First-principles data

crystal & system & method & remark & TS energy shift, covered minus clean surface, gas-referenced [eV] \\
\hline
H$_2$O* → OH* + H* step on an Ru(10-15) slab with 2.4 Me-amd per nm² already adsorbed & 1.69 nm² cell, Me-amd: N,N'-dimethylacetamidinate & rev-vdW-DF2 & this method missed its lab check on clean surfaces' barriers; the clean surface's cell may differ in width & 0.34 \\
Rh(acac)(CO)$_2$* → Rh(CH$_3$C(O)CHC(CH$_2$)O)(CO)$_2$* + H* on Rh(211) with a CH$_3$ precoverage of 5.6 per nm² & 1.78 nm² cell, acac: acetylacetonate & RPBE//rev-vdW-DF2 & it binds differently on the clean surface & 2.66 \\